PET-OMat-S (machine-learned potential) run on rock-salt ZrN, -1.2% uniaxial strain along [001] finished: energy relative to the unstrained cell = 2.533 meV/atom, uniaxial stress, positive in tension = -5.665 GPa
r2SCAN meta-GGA run on Cu2AgPd3 (P-3m1, trigonal) finished: formation energy = -0.08 eV per atom
r²SCAN+rVV10 run on ZnCuPd (I4mm, tetragonal), on the lattice of PdAuZn finished: density of states within about 0.2 eV of the Fermi level = 0.325 states/eV per atom, mean Fermi velocity = 7.798 10⁵ m/s
r2SCAN meta-GGA run on RhAl3S6 (R-3), +1.6% uniaxial strain along [0001] finished: lattice constant a = 5.987 Å, lattice constant c = 17.09 Å, density = 3.533 g/cm³, mean distance to the nearest neighbour = 2.386 Å, shortest distance from S to its first shell of neighbours = 2.381 Å, longest distance from S to its first shell of neighbours = 2.442 Å
HSE06 hybrid DFT run on ordered Cu2HgSi0.5Ge0.5S4 (Pm, monoclinic), +1% uniaxial strain along [100], other dimensions held finished: computed band gap = 1.44 eV
SevenNet-0 (machine-learned potential) run on RhPtMo2 (Pmm2, orthorhombic) finished: volume = 15.2 Å³ per atom
r2SCAN meta-GGA run on ordered Ta0.5Nb0.5Au (P4/mmm, tetragonal) finished: formation energy = -0.09 eV per atom
TPSS run on SnHf3Se8 (P2, monoclinic) finished: density of states within about 0.4 eV of the Fermi level = 0.188 states/eV per atom
GGA-PBEsol run on SrLaSi2 (Cmcm) finished: lowest optical phonon at the zone centre (negative if imaginary) = 80.67 cm⁻¹, electron-phonon coupling constant λ = 0.296, electrons' mean free path at 300 K = 5.913 nm
r²SCANh run on VSrF6 (R-3m, rhombohedral) finished: volume = 12.6 Å³ per atom
HSE06 hybrid DFT run on Ag2GeTe3 (Cmc21, orthorhombic) finished: computed band gap = 0.71 eV [experiment: Ag2GeTe3 (phase not stated): band gap = 0.25 eV (electrical)]
GGA-PBEsol run on ordered Cd0.25Zn0.75S0.5Se0.5 (Amm2, orthorhombic) finished: formation energy = -0.69 eV per atom